First-principles data

When the (110) face of tetragonal NiMo4Ta5 (P4/mmm) (9.0 Å thick) is calculated with r2SCAN+rVV10, the surface energy σ is 3.06 J/m^2.